{"compound": "amorphous SiO₂ with 4.1 OH/nm²", "system": "isopropoxodimethylaluminium adsorbed on a full inhibitor layer of acetic acid (bound by AcOH + OH* → C2H3O2* + H2O; 3.4 per nm²), less one molecule per cell,, in-plane cell area 1.45 nm²", "method": "transition-state theory on optB88-vdW//r2SCAN+rVV10", "remark": "not checked against measurements; one patch of a glass that a learned potential made; the slab has a lower form; with estimated vibrations", "Arrhenius activation energy of molecular desorption (250 °C) [eV]": 1.42, "log10 of the rate constant of molecular desorption in s⁻¹ (150 °C)": 3.3, "log10 of the rate constant of molecular desorption in s⁻¹ (250 °C)": 6.5, "log10 of the rate constant of molecular desorption in s⁻¹ (350 °C)": 8.7}